## Zr2CN [P4/mmm]
DFT-PBEsol results
elastic Debye temperature: 726.6 K

## rock-salt strontium oxide, -1% biaxial strain in the (111) plane
DFT-PBEsol results
hole mass (harmonic mean over directions): 0.797 m_e
energy relative to the unstrained cell: 2.125 meV/atom
mean in-plane stress, positive in tension: -1.894 GPa

## L12 LaPd3 [Pm-3m], -2.4% biaxial strain in the (001) plane
PET-OMAD-S (machine-learned potential) results
remark: without LO-TO splitting
top optical phonon: 166 cm⁻¹

## BN [F-43m]
DFT-PBE results
hole mass (harmonic mean over directions): 0.522 m_e

## ZrAg [P4/nmm], on the lattice of TiAg
DFT-PBEsol results
density of states within about 0.2 eV of the Fermi level: 0.565 states/eV per atom
mean Fermi velocity: 4.197 10⁵ m/s
Drude plasma energy (mean over directions): 5.136 eV
Drude plasma energy (in the basal plane): 5.381 eV
Drude plasma energy (along c): 4.605 eV
resistivity times mean free path, ρλ (mean over directions): 12.18 10⁻¹⁶ Ω m²

## Ti3InN4 [Pm-3m]
DFT (LDA) results
bulk modulus: 279 GPa

## cubic Laves phase ZrZn₂, -1% uniaxial strain along [001]
DFT-r2SCAN results
remark: doubtful: the k-mesh, or the interpolation on it, may be too coarse
electron-phonon coupling constant λ: 0.944

## AlIn2N2P [I-4m2]
SevenNet-0 (machine-learned potential) results
remark: doubtful: it relaxed to a cell whose proportions differ from the given one's by over 8%
shear modulus (Hill average): 14.62 GPa
Young's modulus (Hill average): 41.74 GPa
elastic constant C11: 139.3 GPa
elastic constant C12: 52.39 GPa
elastic constant C13: 88.98 GPa
elastic constant C33: 135.5 GPa